{"formula": "interfacial In dangling bond backed by two As and one O, with H added, in Al2O3 on In-terminated InAs(001)", "case": "0.5 Å inside InAs from interface 2, where its bottom cation-terminated (001) surface meets Al2O3", "xc": "DFT-r2SCAN", "remark": "one site in one model; shallow levels aren't counted; a lower structure may be missing", "equilibrium defect charge state across the full band gap of InAs [e]": 0.00}